Simulation summary

| Formula | System | Functional | Remark | Result |
|---|---|---|---|---|
| amorphous indium-zinc oxide (1:5 In:Zn) | Zn atom (neighbours O at 1.94, 1.95, 1.99 and 2.04 Å; nearest metal Zn at 2.76 Å; 2.49 Å from the defect) at interstitial H (charge +1; as a hydroxyl; nearest metals Zn at 2.2 Å, Zn at 2.4 Å, Zn at 2.5 Å, Zn at 2.6 Å and Zn at 3.0 Å) | r²SCAN ΔSCF | not checked against measurements; a learned potential made the glass; includes a lasting rearrangement of the glass; without the cell's charged background, about 0.2 eV higher per unit of positive charge | Zn 2p chemical shift in binding energy, referenced to the average of all Zn sites in the defect-free film 0.28 eV |
| amorphous gallium-zinc oxide (1:1 Ga:Zn) | Zn atom (with a share of the trapped electrons; neighbours O at 2.00, 2.03 and 2.03 Å; nearest metal Ga at 2.36 Å; 2.88 Å from the defect) at interstitial H (charge -1; as a hydroxyl; nearest metals Ga at 2.5 Å, Ga at 2.6 Å, Zn at 2.6 Å, Zn at 2.9 Å and Zn at 3.4 Å) | r²SCAN ΔSCF | not checked against measurements; a learned potential made the glass; metals trap two of the electrons; includes a lasting rearrangement of the glass; without the cell's charged background, about 0.2 eV higher per unit of positive charge | Zn 2p chemical shift in binding energy, referenced to the average of all Zn sites in the defect-free film -0.29 eV |
| amorphous In-Ga-Zn oxide (In:Ga:Zn = 1:3:6) | Zn atom (with a share of the trapped electrons; neighbours O at 1.93 and 1.98 Å; nearest metal Zn at 2.47 Å; 1.63 Å from the defect) at an O vacancy with one H 4.2 Å away (charge -1; as H on metal; the missing O was bonded to 1 Ga and 3 Zn; the metals nearest to the vacant site are Zn at 1.4 Å, Zn at 1.4 Å, Zn at 1.6 Å, Zn at 3.4 Å and Zn at 3.4 Å) | r²SCAN ΔSCF | not checked against measurements; a learned potential made the glass; metals trap two of the electrons, and in HSE06 such forms are almost never as stable as charge +1; without the cell's charged background, about 0.2 eV higher per unit of positive charge | Zn 2p chemical shift in binding energy, referenced to the average of all Zn sites in the defect-free film 0.14 eV |
| amorphous indium-zinc oxide (1:2 In:Zn) | Zn atom (neighbours O at 1.90, 1.92 and 1.96 Å; nearest metal Zn at 2.91 Å; 2.24 Å from the defect) at an O vacancy (charge +2; the missing O was bonded to 2 In and 2 Zn; nearest metals In at 2.2 Å, Zn at 2.2 Å, In at 2.3 Å, Zn at 2.8 Å and Zn at 3.4 Å) | LAK ΔSCF on r²SCAN geometries | not checked against measurements; a learned potential made the glass; without the cell's charged background, about 0.2 eV higher per unit of positive charge | Zn 2p chemical shift in binding energy, referenced to the average of all Zn sites in the defect-free film 0.79 eV |
| a-InGaZnO₄ cooled at a rate of 3 × 10¹² K/s | random atom, no defects | HSE06 ΔSCF on r²SCAN geometries | not checked against measurements; a learned potential made the glass | Zn 2p core-level binding energy shift relative to the Zn average in the defect-free film (maximum over 16 sites) 0.39 eV; Zn 2p binding energy shift scatter (1σ, 16 sites) 0.31 eV; mean Zn 2p binding energy of the 12 sites bound to 4 O minus that of all Zn atoms in the defect-free film 0.08 eV |